First-principles data

A15 V₃Sb, arsenic replacing antimony, 1 in every 8 substituted; r2SCAN; ΔE_sub: -0.83 eV
tetragonal Sr₂SnO₄ (strontium orthostannate) in P4₂/ncm, iridium replacing tin, 1 in every 4 substituted; HSE06; cell parameter a: 5.733 Å; c: 12.43 Å; mean distance between the dopant and its 6 nearest neighbours: 2.011 Å; volumetric strain based on volume per atom: -1.627 %
WReSSe3 in Pmn21, sheet, 1 layer; HSE06+D3(BJ) (remark: doubtful: it includes the strain energy of another functional's geometry); formation energy: -0.29 eV/atom
cubic Sr₄As₂Te in Fd3̄m; r2SCAN; formation energy: -1.48 eV/atom
(110) tetragonal RbKCdO₂ surface in I4mm, 11.3 Å thick layer; PBEsol; valence band maximum below the vacuum level: 4.01 eV
(110) cubic RhCoZnAl surface in F4̄3m, 4.1 Å thick layer; HSE06; net magnetic moment μ: 0.50 Bohr magnetons per atom
(010) orthorhombic Pd₂B surface in Pnnm, 10.2 Å thick layer; r2SCAN; specific surface energy: 1.71 J/m2
CuRhF6 in P-31c, O substituting for F, 8.33% O; SCAN0 (remark: doubtful: the cells may differ in a second way, such as a distortion that only some of them made, so their differences needn't come from the stated change); theoretical maximum bandgap in the neighbourhood of the Fermi energy: 2.965 eV; theoretical energy gap between occupied and unoccupied states: 2.965 eV
monoclinic Y₄AgSeS₂ in P2/m, neutral antisite selenium on the sulfur sublattice (site 1 of 2), 32-atom supercell; r2SCAN+SOC; average DOS within approximately ±0.4 eV of the Fermi level: 0.510 states/eV per atom
Sc2Zr2Fe2SiGe3 in Cm; PBEsol; formation energy: -0.81 eV/atom
RhNiSi4 in R-3m, (11-20) surface, 5.8 Å film; r2SCAN; average DOS within approximately ±0.2 eV of the Fermi level: 0.463 states/eV per atom
(110) tetragonal Sc₃Ni₂Ga surface in P4/mmm, 11.2 Å thick layer; r2SCAN+rVV10; average DOS within approximately ±0.2 eV of the Fermi level: 0.713 states/eV per atom